First-principles data

Al on In's site with added H near the interface of amorphous Al2O3 on amorphous In3GaZn2O8, 0.1 Å into the amorphous Al2O3 from interface 1 | DFT-HSE06 (remark: one site in one model; includes a wider rearrangement of the stack; not checked against measurements) | E$_{b}$ (positive if bound) vs. interstitial H 5.3 Å into amorphous In$_{3}$GaZn$_{2}$O$_{8}$, E$_{F}$ at mid-gap of amorphous In$_{3}$GaZn$_{2}$O$_{8}$ -0.30 eV | H binding energy relative to interstitial H 5.3 Å into a-In$_{3}$GaZn$_{2}$O$_{8}$, positive if bound, E$_{F}$ at the CBM of a-In$_{3}$GaZn$_{2}$O$_{8}$ -0.30 eV